| Compound | Symmetry | System | Theory | Result |
|---|---|---|---|---|
| yttrium gallium aluminum nitride (Y2GaAlN4) | Pmm2 | - | DFT-PBE | volume 13.9 Å³ per atom |
| tin aluminum hafnium oxide (SnAl2HfO6) | P4/mmm | at a pressure of 4 GPa | mBJ | calculated band gap 2.38 eV |